Computed values

Within r2SCAN+rVV10, the Ca-Pt-Al compound Ca2PtAl (R3m) is found to have an imaginary part of the interband dielectric function at 0.5 eV of 107, an imaginary part of the interband dielectric function at 0.75 eV of 24, an imaginary part of the interband dielectric function at 1 eV of 9.7, an imaginary part of the interband dielectric function at 1.25 eV of 9.1, an imaginary part of the interband dielectric function at 1.5 eV of 7.6 and an imaginary part of the interband dielectric function at 2 eV of 7.5.
YIn(AsO4)2 (I-4m2) was studied in r2SCAN, where its E_hull equals 27 meV per atom, its cohesive energy equals 5.00 eV/atom and its ρ equals 5.28 g/cm^3.
the Sr-Ag-Ga compound Sr4AgGa3 (Pmm2) was studied in r2SCAN, where its Sr 4d PDOS at E_F (states/eV/Sr atom) equals 0.67, its Ag 4d PDOS at E_F (states/eV/Ag atom) equals 0.064, its Ga 4s PDOS at E_F (states/eV/Ga atom) equals 0.020 and its Ga 4p PDOS at E_F (states/eV/Ga atom) equals 1.06.
C15H15MnN4O5 (P-1) was studied in r2SCAN+rVV10, where its m_h* at 14° from [101] equals 30 m0 and its m_h* at 18° from [011] equals 42 m0.
Within r2SCAN, Lu2Ti2O7 (C2/m) is found to have a bulk-to-shear modulus ratio of 3.11, a v_l of 5.77 km/s, a shear wave velocity of 2.74 km/s, a mean sound velocity v_m of 3.08 km/s, a Debye temperature (Θ_D) of 379 K and a minimum lattice contribution to the thermal conductivity of 1.1 W/m·K.
WMoNi4 (Pmmm) was studied in r2SCAN, where its bandgap calculated with spin–orbit coupling (SOC) equals 0.00 eV.
Within r2SCAN, the Sr-Ca-Ga compound SrCa5Ga6 (Cmmm) is found to have a nearest-neighbour bond length d(Ca–Ga) of 3.09 Å and a nearest-neighbour bond length d(Sr–Ga) of 3.28 Å.
the Sr-Au-Zn compound Sr2AuZn (Amm2) was studied in r2SCAN, where its imaginary part of the interband dielectric function at 0.5 eV equals 66, its imaginary part of the interband dielectric function at 0.75 eV equals 52, its imaginary part of the interband dielectric function at 1 eV equals 28, its imaginary part of the interband dielectric function at 1.25 eV equals 21, its imaginary part of the interband dielectric function at 1.5 eV equals 14 and its imaginary part of the interband dielectric function at 2 eV equals 6.2.
Within r2SCAN shifted to the HSE06 gap, Y2ZnS4 (Fd-3m) is found to have a static index of refraction (electronic only) of 2.38, an ε_∞ of 5.65, a RI at 589 nm of 2.52, an energy at which direct absorption first reaches 1 per micrometre of 3.03 eV, a computed absorption edge offset above E_g of 1.38 eV and an energy at which direct absorption first reaches 10 per micrometre of 3.58 eV.
Bi2Sb3 (Cm) was studied in HSE06, where its bandgap calculated with spin–orbit coupling (SOC) equals 0.00 eV.
Within r2SCAN, the potassium cerium neptunium nitride K2CeNpN4 (P2/m) is found to have a mean atomic volume of 17.3 Å^3/atom.
the Au-In compound Au4In (P2_1/c) was studied in r2SCAN, where its ⟨q_Bader⟩(Au) equals -0.21 e and its ⟨q_Bader⟩(In) equals 0.85 e.